{"formula": "Mg1 O1", "sg": "Fm3̄m, cubic", "case": "B_Mg-Ga_Mg associate, q = 0", "xc": "r2SCAN meta-GGA", "remark": "such values missed their lab check, which had only other elements", "initial-state Mg 2p binding-energy shift from the perfect crystal (mean over 2 atoms 2.6 Å from the defect's centre) [eV]": 0.29, "initial-state Mg 2p binding-energy shift from the perfect crystal (mean over 2 atoms 2.7 Å from the defect's centre) [eV]": 0.11}